{"compound": "N_O near the Al2O3/Al0.25Ga0.75N(0001) interface", "system": "1.1 Å inside the a-Al2O3 layer, measured from interface 2 with the N-face (000-1) of Al0.25Ga0.75N, site bonded to 3 Al atoms", "method": "HSE06", "remark": "one site in one model; this method missed its lab check", "vertical level above valence band of Al0.25Ga0.75N (charge 0 to -1) [eV]": 3.15, "relaxation energy after the vertical transition (charge 0 to -1) [eV]": 0.99, "vertical level above valence band of Al0.25Ga0.75N (charge -1 to 0) [eV]": 1.20, "relaxation energy after the vertical transition (charge -1 to 0) [eV]": 0.95, "mass-weighted displacement ΔQ between the charge states (0/-1) [amu^½ Å]": 1.4}
{"compound": "N vacancy near the interface of SiO2 on the polar faces of Al0.25Ga0.75N", "system": "interface 2: N-polar Al0.25Ga0.75N(000-1) against SiO2, site 5.9 Å into Al0.25Ga0.75N with 2 Al and 2 Ga neighbours", "method": "HSE06", "remark": "one site in one model; this method missed its lab check", "vertical level above valence band of Al0.25Ga0.75N (charge +1 to 0) [eV]": 4.05, "relaxation energy after the vertical transition (charge +1 to 0) [eV]": 0.78, "vertical level above valence band of Al0.25Ga0.75N (charge 0 to +1) [eV]": 2.42, "relaxation energy after the vertical transition (charge 0 to +1) [eV]": 0.86, "mass-weighted displacement ΔQ between the charge states (+1/0) [amu^½ Å]": 3.2}